formula, symmetry, functional, real part ε1 of the complex permittivity for 633 nm light, Im(ε) at 633 nm
AsBa₂CaO₆, "Fm3̄m, No. 225", DFT (r2SCAN), 2.5, 0.16
Ba₂GaGePd₆, "C2/m, No. 12", DFT (r2SCAN), 3.4, 17
Au₆HfZn, "C2/m, No. 12", DFT (r2SCAN), -5.4, 24
MgRh2Ga2, P4/mbm, DFT (r2SCAN), -1.3, 17
Cu₁₁Ga₃, "Amm2, No. 38", DFT (r2SCAN), -16, 6.2
Mo₁₁W, "Immm, No. 71", DFT (r2SCAN), 3.5, 31
Y4AsP2S, P2/m, DFT (r2SCAN), 7.9, 4.8
Sc5ZnAl4, P4/mmm, DFT (r2SCAN), -0.75, 29
CCuHf₂, "Cmcm, No. 63", DFT (r2SCAN), 1.1, 16
HfIrMnTi, "F4̄3m, No. 216", DFT (r2SCAN), 15, 32
Al₂CaSi₂, "P3̄m1, No. 164", DFT (r2SCAN), 21, 7.9
CuSi₂YZn, "I4̄m2, No. 119", DFT (r2SCAN), 1.9, 18
B₄Os₄Pr, "P4₂/n, No. 86", DFT (r2SCAN), 17, 19
ZnZr, "Pm3̄m, No. 221", DFT (r2SCAN), 8.7, 30
S₂Te₂Y₃, "C2/m, No. 12", r²SCAN+rVV10, 5.9, 1.1
Mg2Zr3Au3, P63/mcm, DFT (r2SCAN), -9.7, 29
GaGe₃La₂Pd₄, "P4̄m2, No. 115", DFT (r2SCAN), -4.7, 13
LaYRuPd, F-43m, DFT (r2SCAN), -3.6, 18
Ca₂Cu₃Ga₅, "P4̄m2, No. 115", DFT (r2SCAN), -8.5, 25
Al₂PtY, "Cmcm, No. 63", DFT (r2SCAN), -1.4, 25
Ag₅Ga₂Mg, "I4/mmm, No. 139", DFT (r2SCAN), -20, 6.8
HfZrRh6, P4/mmm, DFT (r2SCAN), -12, 20
Al₂LaNiPt, "P4/nmm, No. 129", DFT (r2SCAN), -7.4, 16
HfNiPZr, "P2₁/m, No. 11", DFT (r2SCAN), 3.1, 15